First-principles data

crystal & system & method & remark & result \\
\hline
substrate-free ZrO$_2$ film with a thickness of 8 cation layers, cut parallel to the (101) plane of the polar Pca21 crystal & polar c axis, +1.5% in-plane biaxial strain, unpassivated & HSE06 on r2SCAN+rVV10 geometries & not checked against measurements; it may have no barrier to the lower form; only metastable & vacuum-level shift on going from the negatively to the positively polarised face -1.36 eV \\
substrate-free Hf$_{0.5}$Zr$_{0.5}$O$_2$ film with a thickness of 6 cation layers, cut parallel to the (100) plane of the polar Pca21 crystal & polarization along the c axis, alternating Hf/Zr layers, coverage of 2 HCl per 26 Å² on each surface & HSE06 on r2SCAN+rVV10 geometries & not checked against measurements; sensitive to the arrangement of H & vacuum-level shift on going from the negatively to the positively polarised face -0.25 eV; ionisation energy minus that of the adsorbate-free film (taken from the bulk valence band edge, mean of both sides) 0.94 eV \\
a free-standing (001) film of 6 cation layers cut from polar orthorhombic (Pca21) HfO2 & polar axis c, 1×2 cell, with 2 × (OH⁻ added on the positive face and H⁺ added on the negative face) per 52 Å² cell & LDA on r2SCAN+rVV10 geometries & not checked against measurements; sensitive to the arrangement of H & vacuum-level shift on going from the negatively to the positively polarised face 1.05 eV \\
a free-standing (0001) film of 4 cation layers cut from wurtzite (P63mc) GaN & 2×2 cell, with 3 × (OH⁻ added on the positive face and H⁺ added on the negative face) per 35 Å² cell & r2SCAN on r2SCAN+rVV10 geometries & not checked against measurements; sensitive to the arrangement of H & vacuum-level shift on going from the negatively to the positively polarised face 0.70 eV \\